First-principles data

## monoclinic Sc$_{2}$V$_{3}$O$_{8}$ (C2/m, no. 12)
r2SCAN results
atomic volume: 11.4 Å³ per atom

## orthorhombic Nd$_{11}$Ru$_{4}$In$_{9}$ (Cmmm, no. 65)
Meep, on r2SCAN results
dense-line contrast of the mask: 92.6 %
best focus (BF) difference between two pitches on the photomask: 12.7 nm

## ScZr2Ga2 (P4/mbm), (110) surface
r2SCAN results
γ$_{surf}$: 1.89 J/m2

## monoclinic LuMoO$_{4}$ (C2/c, no. 15)
r2SCAN+U+rVV10 results
frequency of the lowest-lying optical mode: 113 cm-1